First-principles data

## ordered Hg<sub>0.375</sub>Zn<sub>0.625</sub>S<sub>0.875</sub>Se<sub>0.125</sub> (P3m1)
r2SCAN meta-GGA results
computed bandgap energy: 0.73 eV

## ordered Ba<sub>0.75</sub>Sr<sub>0.25</sub>C<sub>2</sub> (C2), [100], [010] shear strain component = +3.6%
DD-RSH-CAM+SOC results
computed bandgap energy: 4.85 eV